{"formula": "Ru (ruthenium)", "sg": "P6_3/mmc, no. 194", "case": "freestanding 2.99-nm-thick (0001)-oriented thin film, 14 atomic layers, with 7.9 O atoms/nm² adsorbed in an ordered layer on the top face, 300 K, current along [11-20], by projection on atomic spheres", "xc": "r2SCAN meta-GGA", "remark": "a slightly lower magnetic state may exist", "relative contribution of adsorbed oxygen to the ballistic conductance [%]": 0.5, "G_layer/G_total (ballistic, layer 1 from the top) [%]": 8.0, "G_layer/G_total (ballistic, layer 2 from the top) [%]": 7.1, "G_layer/G_total (ballistic, layer 3 from the top) [%]": 6.2, "G_layer/G_total (ballistic, layer 4 from the top) [%]": 6.6, "G_layer/G_total (ballistic, layer 5 from the top) [%]": 6.7}
{"formula": "CuAl2 (copper dialuminide)", "sg": "I4/mcm, no. 140", "case": "freestanding 0.99-nm-thick (110)-oriented thin film, 9 atomic layers, both faces Al-terminated and cut 1.35 Å above the next Al layer, with 4.9 N atoms/nm² adsorbed in an ordered layer on the top face, 300 K, current along [001], by projection on atomic spheres", "xc": "r2SCAN meta-GGA", "fraction of the ballistic conductance carried by layer 6 from the top (Al) [%]": 4.8, "fraction of the ballistic conductance carried by layer 7 from the top (Cu) [%]": 25.2, "fraction of the ballistic conductance carried by layer 8 from the top (Al) [%]": 5.7, "fraction of the ballistic conductance carried by layer 9 from the top (Al) [%]": 10.5}
{"formula": "RuAl (ruthenium aluminide)", "sg": "Pm-3m, no. 221", "case": "freestanding 1.04-nm-thick (100)-oriented thin film, 7 atomic layers, both faces Al-terminated, with 5.6 F atoms/nm² adsorbed in an ordered layer on the top face, 300 K, current along [010], by projection on atomic spheres", "xc": "r2SCAN meta-GGA", "fraction of the ballistic conductance carried by layer 6 from the top (Ru) [%]": 18.8, "fraction of the ballistic conductance carried by layer 7 from the top (Al) [%]": 1.2}
{"formula": "NiSi (nickel monosilicide)", "sg": "Pnma, no. 62", "case": "freestanding 0.84-nm-thick (001)-oriented thin film, 12 atomic layers, both faces Si-terminated and cut 0.59 Å above the next Ni layer, with 5.9 O atoms/nm² adsorbed in an ordered layer on the top face, 300 K, current along [010], by projection on atomic spheres", "xc": "r2SCAN meta-GGA", "fraction of the ballistic conductance carried by layer 12 from the top (Si) [%]": 7.4}
{"formula": "NiAl", "sg": "Pm-3m", "case": "free-standing 1.07 nm thick (111) film, 13 atomic layers, both faces Al-terminated, with 7.1 Cl atoms/nm² adsorbed in an ordered layer on the top face, 300 K, current along [10-1], by projection on atomic spheres", "xc": "r2SCAN meta-GGA", "relative contribution of adsorbed chlorine to the ballistic conductance [%]": 1.9, "fraction of the ballistic conductance carried by layer 1 from the top (Al) [%]": 1.5, "fraction of the ballistic conductance carried by layer 2 from the top (Ni) [%]": 14.2, "fraction of the ballistic conductance carried by layer 3 from the top (Al) [%]": 1.7, "fraction of the ballistic conductance carried by layer 4 from the top (Ni) [%]": 15.8, "fraction of the ballistic conductance carried by layer 5 from the top (Al) [%]": 1.4}
{"formula": "NiSi2 (nickel disilicide)", "sg": "Fm-3m, no. 225", "case": "freestanding 1.24-nm-thick (111)-oriented thin film, 12 atomic layers, both faces Si-terminated and cut 0.78 Å above the next Ni layer, with 8 F atoms/nm² adsorbed in an ordered layer on the top face, 300 K, current along [10-1], by projection on atomic spheres", "xc": "r2SCAN meta-GGA", "relative contribution of adsorbed fluorine to the ballistic conductance [%]": 1.5, "fraction of the ballistic conductance carried by layer 1 from the top (Si) [%]": 4.1, "fraction of the ballistic conductance carried by layer 2 from the top (Ni) [%]": 14.8, "fraction of the ballistic conductance carried by layer 3 from the top (Si) [%]": 3.6, "fraction of the ballistic conductance carried by layer 4 from the top (Si) [%]": 3.9, "fraction of the ballistic conductance carried by layer 5 from the top (Ni) [%]": 14.0}
{"formula": "Cu (copper)", "sg": "Fm-3m, no. 225", "case": "freestanding 0.76-nm-thick (110)-oriented thin film, 6 atomic layers, with 5.5 F atoms/nm² adsorbed in an ordered layer on the top face, 300 K, current along [1-10], by projection on atomic spheres", "xc": "r2SCAN meta-GGA", "relative contribution of adsorbed fluorine to the ballistic conductance [%]": 2.4, "G_layer/G_total (ballistic, layer 1 from the top) [%]": 17.4, "G_layer/G_total (ballistic, layer 2 from the top) [%]": 15.8, "G_layer/G_total (ballistic, layer 3 from the top) [%]": 16.0, "G_layer/G_total (ballistic, layer 4 from the top) [%]": 16.6, "G_layer/G_total (ballistic, layer 5 from the top) [%]": 16.1}